Calculated properties

We ran B3LYP-D4/C-PCM on the second transition state in the aqueous oxidation of the Si-H bond of SiF3-H by H2SO5 (3 further explicit waters, etchant at 1 mol/L, its parts already together, multistep oxidation; at this point: H-O forms, Si-H breaks, O-O breaks and H transfer) and found that its d(Si–H) for the bond to the leaving group is 1.555 Å and its magnitude of the imaginary vibrational frequency is 587 cm^-1.
When an ordered monolayer of the phosphonic acid C6H7O3P (R-PO(OH)2 → RPO3H* + ½ H2, R = phenyl) on bare NiAl(110) surface (packing density 4.33 molecules/nm², 2 per supercell) is calculated with rev-vdW-DF2, the mean count of surface attachment bonds is 2 per molecule and the mean bonding distance between oxygen in the molecule and aluminum in the surface is 1.90 Å.
We ran rev-vdW-DF2 on AlH(CH3)2(a) → AlH(CH3)(a) + CH3(a) on Al-terminated Al3Ta(110) with 3.6 adsorbed N(CH3)2 per nm² (lateral cell area: 1.4 nm²) (remark: this method missed its lab check on clean surfaces' barriers; the layer rearranges into a higher form than its reference, and a lower one may exist; any barrier to entering the layer is left out; only an estimate, as no saddle converged) and found that its transition-state energy relative to the gas-phase reactant is -0.83 eV.
When the recoil ejection of Ru from the surface of Ru(0001), with a full layer of H in fcc hollows (out-of-plane outward kick to Ru, surface bonds 9 Ru-Ru and 3 Ru-H, 1.04 Å below the highest atom, 1.01 nm² cell, T 0 K) is calculated with RPBE on r2SCAN geometries (remark: the same calculation in r2SCAN missed its lab check on differences between elements' cohesive energies), the ΔE for removal of neutral Ru to infinity (all atoms frozen) is 7.61 eV.
When a Ca dopant on a Ga site paired with a missing Ga atom in monoclinic gallium oxide (on a 4-coordinated Ga (⟨Ga–O⟩ = 1.84 Å) and a 6-coordinated Ga (⟨Ga–O⟩ = 2.00 Å), M = 2 μB (q = +2) and 1 μB (q = +1), metastable structure at q = +2, +1) is calculated with HSE06 (remark: one charge is never the lowest (negative U); the same atoms are lower as another defect; may be a broken-symmetry spin state; the carrier changes its orbital on the way; the host also self-traps holes; from an extrapolated curve; such barriers missed their lab check, and real ones can be far lower), the classical hole-capture energy barrier from the crossing of the configuration-coordinate curves, initial charge +1 is 0.20 eV and the Marcus activation energy for hole capture by the defect in charge state +1 is 0.21 eV.
We ran r2SCAN on r2SCAN+rVV10 geometries on a C atom (in CH3Ga; bonded to 3 H and Ga) of reacted GaMe3 (split into CH3Ga (on Pt) and 2 × CH3 (on Pt)) on clean Pt(111) (at a coverage of 0.94/nm²) (remark: other products may be lower) and found that its Bader effective charge of carbon in the ground state is -0.43 e, its Bader charge on C in the core-hole state, including the charge of the hole is -1.20 e and its Bader electron gain ΔN of the adsorbate in response to core ionization (overestimates the transferred charge) is 0.76.
We ran r2SCAN+rVV10 on the removal of one surface atom as GeH(g) on H-passivated Ge(111) slab, one H per top Ge atom, with 1.6 H per square nanometre adsorbed on it (A = 1.25 nm² per surface cell) (remark: not checked against measurements; a rebuilt layer, which a real surface needn't reach; an upper bound) and found that its E_removal (easiest site found, any ligands from the surface) is 5.74 eV.
When polar orthorhombic (Pca21) ZrO2 with S on 3.12% of the anion sites (Zr32O62S2 cell at zero stress, coherent polarization reversal in which polar layers become spacers and vice versa) is calculated with r2SCAN+rVV10, the saddle-point volume per cation site is 35.01 Å³ and the theoretical VBM–CBM gap (at the transition state) is 2.9 eV.
We ran r2SCAN on Mo interstitial in a-ZrO2 (net charge +1, mean of per-cell minimum-energy sites) (remark: this method missed its lab check; a learned potential made the glass; charge or spin leaves the guest in some cells) and found that its minimum interatomic distance to Mo is 2.08 Å.
We ran r2SCAN on Sn diffusing by the vacancy mechanism in cubic NbC (niobium carbide) (space group Fm-3m) (substitutional on the C site, paired with V_C) and found that its net atomic charge of Sn from Bader analysis, lowest-energy state is -0.52 e, its m_Sn, lowest-energy state is 0 Bohr magnetons, its ground-state relaxation volume is 18.8 Å³, its shortest Sn-Nb distance in the lowest-energy state is 2.52 Å and its shortest Sn-C distance in the lowest-energy state is 3.16 Å.
When gaseous Ir(chd)Br (chd: 1,3-cyclohexadiene) is calculated with ωB97X-D3(BJ), the total dipole moment is 4.64 D.
We ran binary-encounter-Bethe (BEB) theory on G0W0 levels//ωB97X-D3(BJ) on gaseous CuEt (name: ethylcopper) (remark: not checked against measurements) and found that its electron-impact TICS at 10 eV is 0.248 Å², its electron-impact TICS at 12 eV is 0.774 Å², its electron-impact TICS at 15 eV is 1.94 Å², its electron-impact TICS at 20 eV is 4.07 Å², its electron-impact TICS at 30 eV is 7.10 Å² and its electron-impact TICS at 50 eV is 9.70 Å².
We ran ωB97X-D3(BJ) on the product complex of the gas-phase ligand exchange TaH3I2 + AlH3 → TaH4I + AlH2I (singlet) and found that its distance between the Ta and I atoms whose bond is broken in the reaction is 2.95 Å, its Mayer bond order for the tantalum–iodine bond that undergoes cleavage in the reaction is 0.43, its distance between the Al and H atoms whose bond is broken in the reaction is 3.32 Å, its Mayer bond order for the aluminum–hydrogen bond that undergoes cleavage in the reaction is 0.00, its tantalum–hydrogen distance for the bond that the reaction forms is 1.75 Å and its Ta-H Mayer bond order (bond formed by the reaction) is 0.97.
When the reaction F* + H* → HF(g) (recombinative desorption) at facing atoms of two dimer rows (Ge-F and Sn-H) on Ge(001)-(2×1) with all other surface sites capped by H (lateral cell area of 2.56 nm²) is calculated with HSE06-D3(BJ)//r2SCAN+rVV10 with a ωB97M-V cluster correction (remark: r2SCAN+rVV10 missed its lab check on barriers; a state with two lone dangling bonds may have a lower, spin-polarized form), the activation energy is 2.12 eV, the barrier for the back reaction of the adsorbed products is 0.64 eV and the effective energy barrier including the desorption step (largest climb from any state to any later state) is 2.12 eV.
When a Ga dopant on an Al site paired with a Zn dopant on an Al site in wurtzite aluminum nitride (charge +1, spin 1, about Cs symmetry, nucleus: Zn with 4 N at 1.92 to 2.15 Å, part of the defect, 2.15 Å from the atom with the most spin) is calculated with HSE06, the ⁶⁷Zn quadrupolar coupling constant CQ is -42.8 MHz, the asymmetry of the EFG tensor is 0.57, the Voronoi atomic spin population ρ is 0.100 electrons, the s-projected spin magnetization within the atom's PAW sphere is -0.030 electrons, the atomic p spin population ρp (PAW sphere) is 0.050 electrons and the d-orbital spin population in the atom's PAW sphere is 0.091 electrons.
When an O atom (bonded to 3 Ta of the surface) of reacted N2O (split into N2 (on Ta) and O (on Ta)) on clean Ta(110) (at a coverage of 0.81/nm²) is calculated with PBEsol ΔSCF on r2SCAN+rVV10 geometries (remark: other products may be lower), the O 1s core-level binding energy (CLBE, Fermi-level reference, aligned to one measured peak) is 530.85 eV.
We ran rev-vdW-DF2//r2SCAN+rVV10 on the reaction Zn(dmae)2* → Zn vacancy + Zn(dmae)2(g) (dmae = 2-dimethylaminoethoxide) at a top Zn atom (originally bonded to 5 F) on (110) ZnF2 surface (A = 1.65 nm² per surface cell) (remark: not checked against measurements; a state may be metastable) and found that its desorption energy of the volatile etch product is 4.42 eV.
We ran rev-vdW-DF2 on Al(hfac)(CH3)2 adsorbed on Al/Cu-terminated η2-CuAl(001) (axes b < c < a) (hfac: hexafluoroacetylacetonate) and found that its shortest O–Al bond length between adsorbate and surface is 1.92 Å, its shortest C–Al bond length between adsorbate and surface is 2.19 Å, its longest intra-adsorbate Al-C bond length is 1.97 Å, its longest intra-adsorbate Al-O bond length is 1.92 Å, its longest intra-adsorbate O-C bond length is 1.46 Å and its longest C-C bond length in the adsorbate is 1.52 Å.
We ran rev-vdW-DF2 on the reaction Ru(C6H6)(chd)* → Ru(cyclo[CCHCHCHCHCH])(chd)* + H* on Al-terminated RuAl(100) precovered with 22.3 Ru per nm² (1.61 nm² cell, chd: 1,3-cyclohexadiene) (remark: this method missed its lab check on clean surfaces' barriers; the barrier may be far too high, as the path may not begin at the reactant's lowest pose; the program warned about an electronic state; the search may have missed a lower arrangement of the layer; a lower path, on which other bonds change too, may exist; the barrier may be too low, as DFT didn't follow the whole path; it binds differently on the clean surface) and found that its transition-state energy relative to that on the clean surface, both referenced to the gas phase is -5.35 eV.
When the reaction ZrI3* + F* + SiI4(g) → ZrI4* + SiFI3(g) at a top Zr atom (originally bonded to 6 F) on amorphous ZrF4 (1.39 nm² cell) is calculated with RPBE//r2SCAN+rVV10 (remark: not checked against measurements; one site of one small amorphous model), the reaction energy of the ligand uptake step is -1.63 eV.
When the reaction Ir(MeCp)(cod)* → Ir(cyclo[CCH2CH2CHCHCH2CH2CH])(MeCp)* + H* on Ir(111) precovered with 3.7 NH per nm² (1.61 nm² cell, cod: 1,5-cyclooctadiene) is calculated with harmonic transition-state theory on rev-vdW-DF2 (remark: this method missed its lab check on clean surfaces' barriers; the layer has a lower arrangement that the search missed; the search may have missed a lower arrangement of the layer; any barrier to entering the layer is left out; may be too fast, as any rise to the separated fragments isn't counted), the log10 of the reactive sticking probability at 300 °C, assuming no blocking by the layer is -4.0.
We ran G0W0@ωB97X-D3(BJ)//ωB97X-D3(BJ) on gaseous WMe6 (name: hexamethyltungsten) (remark: not checked against measurements) and found that its binding energy of the occupied level numbered 1 from the HOMO, degenerate sets counted once is 8.9 eV, its binding energy of the occupied level numbered 2 from the HOMO, degenerate sets counted once is 9.6 eV, its binding energy of the occupied level numbered 3 from the HOMO, degenerate sets counted once is 10.6 eV, its binding energy of the occupied level numbered 4 from the HOMO, degenerate sets counted once is 12.1 eV, its binding energy of the occupied level numbered 5 from the HOMO, degenerate sets counted once is 12.5 eV and its binding energy of the occupied level numbered 6 from the HOMO, degenerate sets counted once is 13.7 eV.
When an O atom (bonded to 1 In and 2 Ga at 1.84 to 2.14 Å) (the lower in coupling of 2 such) in amorphous In-Ga oxide (In:Ga = 1:5) (defect-free, quenched sample 3) is calculated with LAK on r2SCAN geometries (remark: such values missed their lab check; a learned potential made the glass), the nuclear quadrupole coupling constant C_Q of ¹⁷O is 4.25 MHz.
We ran HSE06 ΔSCF on r2SCAN+rVV10 geometries on a C atom (in C9H24HfN3; bonded to 3 H and N; one of 3 alike) of the adsorbed product of the step Hf(NEtMe)4 → Hf(NEtMe)3* + NEtMe* on clean (-111)-oriented monoclinic ZrO2 surface (at a coverage of 0.75/nm²) (remark: not checked against measurements; the product may have lower forms) and found that its C 1s core-level shift (CLS) vs. C bonded to 3 H and N in gas-phase TEMAH, averaged over 4 such atoms is -0.21 eV.